Computed values

We ran HSE06 hybrid DFT on PbSr2Ba2Te5 [Amm2] and found that its ΔE_mix vs. I4/mmm Sr4PbTe5 and I4/mmm Ba4PbTe5 is 13.77 meV atom⁻¹.